Simulation summary

- K<sub>2</sub>Nb<sub>5</sub>O<sub>9</sub> in P4/mmm: DFT-r2SCAN net moment 0.0 μB/atom
- C<sub>2</sub>Zr<sub>3</sub> in Fddd: DFT-r2SCAN net moment 0.0 μB/atom
- C<sub>2</sub>ThZr in R-3m: DFT-r2SCAN net moment 0.0 μB/atom
- Ba2AuBi in Fm-3m: r2SCAN+rVV10 net moment 0.0 μB/atom
- Ag2ZnSiSe4 in I-4: DFT-HSE06 net moment 0.0 μB/atom
- AsCl<sub>2</sub>Er<sub>2</sub> in P-3m1: r2SCAN+D4 (remark: 4f moments left out) net moment 0.0 μB/atom
- eulytine-type bismuth orthogermanate: DFT-r2SCAN net moment 0.0 μB/atom
- O<sub>16</sub>Sn<sub>12</sub>Sr<sub>3</sub>Zr in P1: DFT-r2SCAN net moment 0.0 μB/atom